DFT results

Crystal	Space group	Functional	Remark	Enthalpy of mixing ΔH_mix from the Fm3̄m end members BaS and BaTe [meV/atom]
Ba₂TeS	No. 123	WC	doubtful: it includes the strain energy of another functional's geometry	89.89